Simulation summary

h-BN in P63/mmc, C on B's site next to a vacancy of N, at the measured lattice, charge -1, spin 1/2, about C1 symmetry, nucleus: N with 3 B at 1.42 to 1.63 Å, part of the defect, 2.8 Å from the atom with the most spin; r2SCAN on HSE06 geometries (remark: this charge is never the stable one); quadrupole coupling eQVzz/h of ¹⁴N -2.69 MHz; net spin on the atom (in its Voronoi cell) 0.005 electrons
wurtzite AlN in P63mc, Y on Al's site next to Zr on Al's site, charge 0, spin 1/2, about Cs symmetry, nucleus: N with 2 Al at 1.82 Å, 1 Zr at 2.14 Å and 1 Y at 2.17 Å, 2.14 Å from the atom with the most spin; r2SCAN on HSE06 geometries; quadrupole coupling eQVzz/h of ¹⁴N -1.18 MHz; net spin on the atom (in its Voronoi cell) 0.072 electrons
hexagonal gallium nitride, Tc atom occupying a Ga lattice site, charge +1, spin 1/2, about Cs symmetry, nucleus: N with 1 Tc at 1.92 Å and 3 Ga at 1.98 to 2.01 Å, 1.92 Å from the atom with the most spin; r2SCAN on HSE06 geometries; quadrupole coupling eQVzz/h of ¹⁴N 0.10 MHz; net spin on the atom (in its Voronoi cell) 0.049 electrons